The (010) surface of Ag2HgSnS3Te [Cm] (4.1 Å film) was studied in DFT-HSE06, where its computed lowest direct bandgap equals 1.942 eV.